Simulation summary

With r²SCAN, we obtain for C on N's site in β-Si3N4 (P63/m) (on the N site with 3 Si neighbours at a mean 1.73 Å, net spin 0 μB at charge +1 and 1 μB at charge 0) (remark: a lower electronic state was found; such values missed their lab check) a lattice relaxation energy in charge state +1, starting from the relaxed structure of charge state 0 of 0.77 eV and a lattice relaxation energy in charge state 0, starting from the relaxed structure of charge state +1 of 3.37 eV.
Calculations on Hg on Si's site in α-quartz SiO2 (P3221) (net spin 1 μB at charge -1 and 0 μB at charge -2, in a metastable form at charge -2) with r²SCAN (remark: such values missed their lab check) yield a lattice relaxation energy in charge state -1, starting from the relaxed structure of charge state -2 of 0.77 eV, a Huang–Rhys S of the final charge state -1 after a vertical transition at the geometry of charge state -2 of 17, a ħΩ (charge -1, -1/-2 configuration coordinate) of 32 meV, a lattice relaxation energy in charge state -2, starting from the relaxed structure of charge state -1 of 0.79 eV, a Huang–Rhys S of the final charge state -2 after a vertical transition at the geometry of charge state -1 of 17 and a ħΩ (charge -2, -1/-2 configuration coordinate) of 32 meV.